First-principles data

NH2/NH-terminated β-Si3N4(0001) (6.0 NH2 nm⁻², 6.0 NH nm⁻²), band of the rock of NH2 bonded to Si (3 modes per cell) at the reacting site before the step N-H* + Si(nPr)Cl3 → N-Si(nPr)Cl2* + HCl, 1.5 nm² cell; r²SCAN+rVV10 (remark: not checked against measurements); IR intensity per cell from the dynamic dipole normal to the surface: 3.6 km/mol
Si(110) slab with H atoms on the remaining surface sites, band of the rock of GeH3 bonded to Si (mixed with the motion of the slab's own bonds; 2 modes per cell) at the reacting site after the step Ge2H6(g) → GeH3* + GeH3* (at two bonded surface atoms (bare Si and bare Ge)), 1.3 nm² cell; r²SCAN+rVV10 (remark: not checked against measurements; the product may have lower forms); IR intensity per cell from the dynamic dipole normal to the surface: 1.5 km/mol
OH-terminated α-cristobalite SiO2(101) with 4.9 single Si-OH groups per nm², band of the O-H stretch of OH bonded to Hf and Si (one mode per cell) at the reacting site before the step Hf-O-H* + GaMe3 → Hf-O-GaMe2* + CH4 (earlier: HfCl4 binds at O-H and loses Cl as HCl, then H2O replaces the grafted group's Cl with OH, releasing HCl (three times)), 1.6 nm² cell; rev-vdW-DF2 (remark: not checked against measurements); IR intensity per cell from the dynamic dipole normal to the surface: 14 km/mol
amorphous InGaZnO4 with a surface OH density of 6.9 nm⁻², band of the bend of OH bonded to Ga (mixed with the bend of OH bonded to two Zn; one mode per cell) at the reacting site before the step O-H* + O-SiH3* → (O)2SiH2* + H2 (earlier: SiH3(NiPr2) binds at O-H and loses NiPr2 as HNiPr2), 1.2 nm² cell; PBEsol (remark: not checked against measurements; one small patch, and a learned potential made the glass; rough, from few k-points); total in-plane IR intensity per cell (both components added): 74 km/mol
adsorbate-free Ir(111), band of the skeletal bend at CH bonded to two C and Pt (mixed with the skeletal bend at C bonded to three C; the lower in wavenumber of 2 such; 2 modes per cell) at the reacting site after the step Pt(MeCp)Me3 → Pt(MeCp)Me2* + Me*, 1.0 nm² cell; rev-vdW-DF2 (remark: not checked against measurements; other bonds also changed, which the equation doesn't show; the product may have lower forms); IR intensity per cell from the dynamic dipole normal to the surface: 1.3 km/mol
hydroxylated (001)-oriented monoclinic HfO2 surface with 7.6 × 10¹⁴ bridging OH/cm², band of the bend of OH bonded to two Hf (the 2nd highest in wavenumber of 4 such; one mode per cell) at the reacting site after the step O-H* + HfCl4 → O-HfCl3* + HCl, 1.1 nm² cell; r²SCAN+rVV10 (remark: not checked against measurements; the product may have lower forms); IR intensity per cell from the dynamic dipole normal to the surface: 0.9 km/mol
adsorbate-free Mo(110), band of the antisymmetric C-H stretch of CH3 bonded to C (6 modes per cell) at the reacting site after the step SiH3(NiPr2) → SiH3* + NiPr2*, 1.1 nm² cell; PBEsol (remark: not checked against measurements; the product may have lower forms); IR intensity per cell from the dynamic dipole normal to the surface: 6.5 km/mol
adsorbate-free Rh(111), band of the C-C stretch of CH bonded to two C and Ru (the lower in wavenumber of 2 such; one mode per cell) at the reacting site after the step RuCp2 → Ru(C5H5)* + C5H5*, 1.0 nm² cell; PBEsol (remark: not checked against measurements; the product may have lower forms); IR intensity per cell from the dynamic dipole normal to the surface: 5.4 km/mol
hydroxylated α-Al2O3(0001) (15.3 bridging OH/nm²), band of the bend of OH bonded to two Al (the highest in wavenumber of 3 such; one mode per cell) at the reacting site after the step O-SiMe3* + TiCl4 → O-TiCl3* + SiMe3Cl (earlier: SiMe3(NMe2) binds at O-H and loses NMe2 as HNMe2), 1.4 nm² cell; r²SCAN+rVV10 (remark: not checked against measurements; the product may have lower forms); IR intensity per cell from the dynamic dipole normal to the surface: 31 km/mol
bare Ru(0001), band of the skeletal bend at W bonded to five F and three Ru (mixed with the Ru-F stretch of F bonded to Ru and W; the higher in wavenumber of 2 such; one mode per cell) at the reacting site before the step WF5* → WF4* + F* (earlier: WF6 dissociates at its bond to F), 1.0 nm² cell; rev-vdW-DF2 (remark: not checked against measurements); IR intensity per cell from the dynamic dipole normal to the surface: 0.0 km/mol
adsorbate-free Cu(111), band of the rock of CH2 bonded to C and S (mixed with the rock of CH3 bonded to C; one mode per cell) at the reacting site after the step EtSH → SEt* + H* (EtSH dissociates at a bond to H), 0.9 nm² cell; PBEsol (remark: not checked against measurements; the product may have lower forms); IR intensity per cell from the dynamic dipole normal to the surface: 1.4 km/mol
bare GaN(10-10) surface, band of the antisymmetric C-H stretch of CH3 bonded to Si (the 2nd highest in wavenumber of 3 such; 2 modes per cell) at the reacting site after the step SiMe3(NMe2) → SiMe3* + NMe2*, 1.0 nm² cell; PBEsol (remark: not checked against measurements; the product may have lower forms; rough, from few k-points); total in-plane IR intensity per cell (both components added): 11 km/mol